Crystal; Case; Theory; Remark; Log10 of the prefactor of the reaction from the adsorbed state in s⁻¹ (250 °C); Log10 of the rate constant of the reaction from the adsorbed state in s⁻¹ (250 °C)
bare Ru(0001); "reaction [C5HF6O2]* + RuO4 → [C5HF6O2]O2RuO2* at a full inhibitor layer of hexafluoroacetylacetone (enol) (bound by Hhfac → C5HO2F6* + ½ H2; 2.5 per nm²), 1.57 nm² cell, gas at 10 Pa"; transition-state theory on r2SCAN+rVV10; "not checked against measurements; with estimated vibrations"; 11.4; 3.4
amorphous SiO2 surface bearing 4.1 OH groups per nm²; "reaction Ru(chd)(CO)3 → Ru(chd)(CO)2* + CO (Ru(chd)(CO)3 = tricarbonyl(1,3-cyclohexadiene)ruthenium) at a full inhibitor layer of butylphosphonic acid (bound by BuPO3H2 + OH* → PC4H10O3* + H2O; 3.4 per nm²), less one molecule per cell,, 1.45 nm² supercell, gas pressure 10 Pa"; transition-state theory on r2SCAN+rVV10; "not checked against measurements; from a constrained structure, not a true saddle; one patch of a glass that a learned potential made; the slab has a lower form; with estimated vibrations"; 13.9; -7.3
amorphous Si3N4 with 4.3 NH2 and 4.3 NH per nm², carrying the product of Ru(dmbd)(CO)3 → Ru(dmbd)(CO)2* + CO; reaction Ru(dmbd)(CO)2* + H2 → RuH(CO)2(dmbd·H)*, 1.16 nm² supercell, gas pressure 10 Pa; transition-state theory on r2SCAN+rVV10; "not checked against measurements; a higher saddle may lie on the way; its edge-sharing tetrahedra may be unusually reactive; one patch of a glass that a learned potential made; the slab has a lower form"; 10.7; 2.1